Calculated properties

| Formula | Case | Method | Remark | Result |
|---|---|---|---|---|
| Si vacancy close to the Si(001)/SiO$_2$ interface in model no. 3 | 8.8 Å into the Si from interface 2, at a site bonded to 4 Si | hybrid DFT (HSE06) | one site in one model; a nearby site is lower; a lower state of another sort isn't counted; the defect moves or rebonds away from this site; the carrier is trapped on other atoms nearby; this method missed its lab check; includes rebonding | vertical level above valence band of Si (charge -1 to -2) 1.33 eV; relaxation energy after the vertical transition (charge -1 to -2) 0.26 eV; vertical level above valence band of Si (charge -2 to -1) 0.83 eV; relaxation energy after the vertical transition (charge -2 to -1) 0.24 eV; mass-weighted displacement ΔQ between the charge states (-1/-2) 2.9 amu^½ Å |
| O vacancy near the interfaces of HfO$_2$ over SiO$_2$ on Si(001) | 2.2 Å into the amorphous SiO2 from interface 1, the upper (001) face of Si against SiO2, at a site bonded to 2 Si | hybrid DFT (HSE06) | one site in one model; one charge is only metastable; not converged with the cell's size; this method missed its lab check; includes rebonding | vertical level above valence band of Si (charge +1 to 0) 1.43 eV; relaxation energy after the vertical transition (charge +1 to 0) 2.39 eV; mass-weighted displacement ΔQ between the charge states (+1/0) 19.0 amu^½ Å |
| an N vacancy near the interface of Si4O5N2 on Si(001) | 0.1 Å into the amorphous Si4O5N2 from interface 2, at a site bonded to 3 Si | hybrid DFT (HSE06) | one site in one model; a metastable level; the defect moves or rebonds away from this site; includes a wider rearrangement of the stack; this method missed its lab check; includes rebonding | vertical level above valence band of Si (charge -1 to 0) 0.06 eV; relaxation energy after the vertical transition (charge -1 to 0) 0.66 eV; mass-weighted displacement ΔQ between the charge states (0/-1) 6.9 amu^½ Å |